Calculated properties

Calculations on orthorhombic PbSiGe2 [Pmm2] with r2SCAN meta-GGA (remark: metallic, and in good metals electrons carry most of the heat; the lattice part leaves out scattering by electrons, so may be too high) yield a wavenumber of the lowest-lying optical phonon at the Brillouin zone centre (negative if imaginary) of 57.06 cm-1, an average κ_L at 300 K of 25.63 W/m-K and a κ_l,avg (300 K, no isotope scattering) of 27.22 W/m-K.